DFT results

Calculations on Ag2CdSiS4 (I-4) with r²SCAN+rVV10 yield a bulk modulus B of 65 GPa.

With r2SCAN, we obtain for Y3AgN (Pm-3m) a largest atom-resolved magnetic moment of 0.12 μ_B, a μ0M of 0.13 T, a magnitude of the spin polarisation of the Fermi-level density of states of 35 % and a magnetic energy difference ΔE = E_other − EFM (lowest-energy other order) of 12 meV per magnetic atom.

With HSE06, we obtain for NaTaWO6 (Imma) a calculated min. direct gap of 4.44 eV.

Calculations on La3Ni3Al (Cmcm) with r²SCAN+rVV10 yield a ΔEf of -0.36 eV atom⁻¹.

Calculations on ordered CaZrGe1.75Si0.25O7 (P1) with r2SCAN yield a calculated density of 4.28 g/cm3, an energy above the convex hull of competing phases of 6 meV per atom and a cohesive energy of 6.00 eV atom⁻¹.

Calculations on the (010) surface of Sr3As4 (Fdd2) with band alignment (HSE06, as a correction to r²SCAN+rVV10) (remark: about 0.4 eV more on a face of like energy) yield a band-edge overpotential for oxygen evolution χ(O₂) at pH 7 (HSE06) of -1.52 eV and a HSE06 limiting driving force for water splitting at pH 7 on the most stable surface of -1.52 eV.

With r²SCAN+rVV10, we obtain for Bi2InS4Cl (C2/m) a ΔEf of -0.72 eV atom⁻¹.

Calculations on a neutral missing strontium atom (v(Sr)) in SrPdGa2 (Cmcm) with r2SCAN yield a change in net magnetic moment per vacancy of 0.00 μ_B.

Calculations on the oxygen self-interstitial (O(i)) in lutetium tungstate (Lu2W3O12) (Pbcn) with r2SCAN yield a binding energy of a single interstitial O atom of -1.16 eV, a lattice volume expansion due to a single oxygen interstitial of 1.1 Å3 and a change in total magnetic moment of the cell on adding one O atom of 0.00 μ_B.

With r2SCAN, we obtain for Rb3TcN3 (P2_1/c) a mean atomic volume of 21.8 Å³/atom.

With r2SCAN, we obtain for the (20-21) surface of Sc3Ni2In3 (P-62m) (no spin) a surface energy per unit area of 1.30 J/m2.

Calculations on the (110) surface of NiMn2N2 (I4/mmm) with r2SCAN (remark: on (110), O next to Mn, H to N) yield a r2SCAN energy of H2O fragments coadsorbed on neighboring sites of -0.42 eV.

With r2SCAN, we obtain for Rh16HfW7O48 (Fmmm) a calculated density of 8.25 g/cm3, an energy above the convex hull of competing phases of 13 meV per atom and a cohesive energy of 5.51 eV atom⁻¹.

Calculations on BaRu3Sn6 (Cmcm) with r2SCAN yield a calculated density of 8.00 g/cm3, an energy above the convex hull of competing phases of -4 meV per atom, a cohesive energy of 4.36 eV atom⁻¹ and a DOS at the Fermi level of 0.41 per eV per atom.

Calculations on Ti5Cu3 (P4/mmm) with a learned potential, on slabs that it relaxed and DFT didn't yield a Wulff-averaged surface energy from slabs optimized by a machine learning interatomic potential without DFT relaxation of 2.24 J/m2, an area fraction of the dominant facet family in the Wulff shape (MLIP-relaxed slabs, no DFT relaxation) of 30 %, a Wulff shape flatness (MLIP-relaxed slabs, no DFT relaxation) of 1.101, a Wulff shape elongation (MLIP-relaxed slabs, no DFT relaxation) of 1 and a Wulff shape sphericity (MLIP-relaxed slabs, no DFT relaxation) of 0.97.

Calculations on Ca3Cu3Ga8 (Immm) with r²SCAN+rVV10 yield a magnetic moment of 0.00 μB/atom.

Calculations on a (11-20)-oriented SmCdGa surface (P-62m) with r2SCAN yield a surface energy per unit area of 1.22 J/m2.

With the study of adsorption in BEEF-vdW (on RPBE's structures), we obtain for a (10-1)-oriented ScTi5N6 surface (C2/m) a standard deviation of the oxygen adsorption energy over the BEEF-vdW ensemble of 0.37 eV.

Calculations on CuHg2BSe4 (I-4) with HSE06 yield a calculated min. direct gap of 0.72 eV and a calculated SOC-corrected band gap of 0.62 eV.

With r2SCAN, we obtain for Sc3AsTe3 (P2_1/m) a bulk modulus B of 48 GPa.

With r2SCAN, we obtain for Ti16NiSi31 (C2) a magnetic moment of 0.00 μB/atom.

With r²SCAN+rVV10, we obtain for Hf4TiN4 (I4/m) a ΔEf of -1.79 eV atom⁻¹.

With r2SCAN, we obtain for TiPtAl (P6_3/mmc) a ΔEf of -0.98 eV atom⁻¹.

With r²SCAN+rVV10, we obtain for the (11-1) surface of Cd2InSb5 (C2/m) (remark: perhaps lowered by a distortion) a surface energy per unit area of 0.45 J/m2.